DFT results

the reaction Al(acac)(CH3)* → Al(CH3)* + acac* on Al-terminated RuAl(100) (acac: acetylacetonate) was studied in rev-vdW-DF2 (remark: this method missed its lab check), where its activation barrier from the adsorbed reactant equals 2.23 eV.

Within r2SCAN+rVV10//rev-vdW-DF2, the elementary step CH3NH* → CH3N* + H* on the Si-terminated (011) surface of MnP-type RhSi (axes b < a < c) (remark: the same calculation in rev-vdW-DF2 missed its lab check) is found to have an activation barrier from the adsorbed reactant of 1.80 eV.

Within optB88-vdW//rev-vdW-DF2, the RuCl4* → RuCl3* + Cl* step on ruthenium/silicon-terminated CsCl-type RuSi(110) (remark: the same calculation in rev-vdW-DF2 missed its lab check; further bonds break past the saddle) is found to have an activation barrier from the adsorbed reactant of 0.39 eV and an energy of the transition state relative to the gas-phase reactant of -3.88 eV.

Within RPBE//rev-vdW-DF2, H loss from cyclo[CH2CH2CH2CH2CH2CH2CHCH]* to the surface, giving cyclo[CH2CH2CH2CHCH2CH2CHCH]* + H*, on Cu(111) (remark: the reactant is unbound in this method, so this means little) is found to have an activation barrier from the adsorbed reactant of 1.93 eV.

the elementary step C2H2* + * → CHC* + H* on Co(0001) was studied in optB88-vdW//rev-vdW-DF2 (remark: the same calculation in rev-vdW-DF2 missed its lab check), where its activation barrier from the adsorbed reactant equals 0.98 eV and its energy of the transition state relative to the gas-phase reactant equals -1.78 eV.

CH2NH* dissociation into CH2* and NH* on the Al/Rh-terminated RhAl(110) surface was studied in rev-vdW-DF2 (remark: this method missed its lab check), where its activation barrier from the adsorbed reactant equals 1.01 eV and its energy of the transition state relative to the gas-phase reactant equals -0.36 eV.

Within rev-vdW-DF2, the MoSi2(110) surface step MoOCl3(a) → MoOCl2(a) + Cl(a) (tetragonal phase, Mo/Si-terminated) (remark: this method missed its lab check) is found to have an activation barrier from the adsorbed reactant of 0.38 eV and an energy of the transition state relative to the gas-phase reactant of -4.25 eV.

bond scission in Mo(NH2)(CO)3* to give Mo(CO)3* and NH2* on a β-Mo2N(001) slab terminated by Mo and N atoms was studied in rev-vdW-DF2 (remark: this method missed its lab check), where its activation barrier from the adsorbed reactant equals 0.76 eV.